First-principles data

a-InGaZnO4, In atom (bonded to 6 O at 2.08 to 2.40 Å), defect-free, quenched sample 6 by LAK on r2SCAN geometries (remark: such values missed their lab check, which had only other elements; a learned potential made the glass; the sign means little, as η is near 1) => ¹¹⁵In quadrupolar coupling constant C_Q 167 MHz